Q: What does PBEsol on r2SCAN geometries give for one impact of a neutral 15 eV He atom on bare W(100) surface (incident along the normal, on a line that passes 1.18 Å from W at the top and 1.79 Å from W at the top, slab at 0 K, at the moment of the greatest force on the projectile) (remark: not checked against measurements; one trajectory, not a mean)?
A: The potential energy with respect to the substrate at rest and the projectile at infinite separation is 5.97 eV.